Simulation summary

## SrCuCoF7 (space group C2/c), element: Cu
r2SCAN+U+V results
mean r2SCAN linear-response U: 7.63 eV
metal–ligand ⟨V⟩ (LR, r2SCAN): 1.29 eV

## hexagonal FeF$_3$ (iron trifluoride) (space group P6$_3$22), element: Fe
r2SCAN+U+V results
mean r2SCAN linear-response U: 4.69 eV
metal–ligand ⟨V⟩ (LR, r2SCAN): 0.99 eV

## monoclinic MnF$_3$ (manganese trifluoride) (space group C2/c), element: Mn
r2SCAN+U+V results
mean r2SCAN linear-response U: 6.23 eV
metal–ligand ⟨V⟩ (LR, r2SCAN): 1.54 eV